Compound & Case & Theory & Remark & Result \\
\hline
clean (111) surface of copper & reaction Ru(tmm)(CO)3 → Ru(tmm)(CO)2* + CO* (Ru(tmm)(CO)3 = tricarbonyl(trimethylenemethane)ruthenium) at a full inhibitor layer of butyltrihydroxysilane (bound by Si(nBu)(OH)3 → SiC4H11O3* + ½ H2; 5.4 per nm²), 1.48 nm² cell & rev-vdW-DF2//r2SCAN+rVV10 & not checked against measurements; a surface atom is drawn up, over an unknown barrier; from a constrained structure, not a true saddle; its electronic state is in doubt; the reference layer relaxed to a lower form & energy of the transition state with respect to the separated reactants 3.46 eV; activation energy from the adsorbed state 3.69 eV; shift of the transition-state energy by the inhibitor, inhibited less uninhibited surface, each at its best site 3.51 eV \\
clean (0001) surface of ruthenium & reaction Ru(tmm)(CO)3 → C7H5O3Ru* + H* (by C-H scission; Ru(tmm)(CO)3 = tricarbonyl(trimethylenemethane)ruthenium) at a full inhibitor layer of (tert-butyl)(dimethylamino)dimethylsilane (bound by SiMe2(tBu)(NMe2) → SiC8H20N* + ½ H2; 1.9 per nm²), 1.57 nm² cell & optB88-vdW//r2SCAN+rVV10 & not checked against measurements; an unconfirmed saddle; the inhibitors move aside, over an unknown barrier & energy of the transition state with respect to the separated reactants 1.01 eV; activation energy from the adsorbed state 1.80 eV; shift of the transition-state energy by the inhibitor, inhibited less uninhibited surface, each at its best site 3.73 eV \\
pristine (100) surface of TiN & reaction [C4H9S]* + Mo(CO)6 → [C4H9S]Mo(CO)5* + CO at a full inhibitor layer of butanethiol (bound by BuSH → C4H9S* + ½ H2; 5.6 per nm²), less one molecule per cell,, 1.78 nm² cell & r2SCAN+rVV10 & not checked against measurements; an unconfirmed saddle; the reference layer relaxed to a lower form & energy of the transition state with respect to the separated reactants 2.22 eV; activation energy from the adsorbed state 2.62 eV \\
amorphous HfO₂ with 6.7 OH/nm² & reaction O-H* + HfCl4 → O-HfCl3* + HCl at a full inhibitor layer of benzoic acid (bound by PhCOOH + OH* → C7H5O2* + H2O; 5.0 per nm²), less one molecule per cell,, 1.19 nm² cell & ωB97M-V//r2SCAN+rVV10 & not checked against measurements; a higher saddle may lie on the way; a surface atom is drawn up, over an unknown barrier; an unconfirmed saddle; one patch of a glass that a learned potential made; the inhibitors move aside, over an unknown barrier & energy of the transition state with respect to the separated reactants -0.02 eV; activation energy from the adsorbed state 0.64 eV; shift of the transition-state energy by the inhibitor, inhibited less uninhibited surface, each at its best site 1.59 eV \\